Computed values

Ag2LaF6 in #12, (2 0 -1) face, top layer F, then Ag, F and F / DFT (r2SCAN) / surface energy γ 0.16 J/m2
PdLa2As2 in #194, (10-10) face, top layer As (out of La2As), then 2 La (out of La2As) and Pd2As2 / r2SCAN+rVV10 / surface energy γ 1.30 J/m2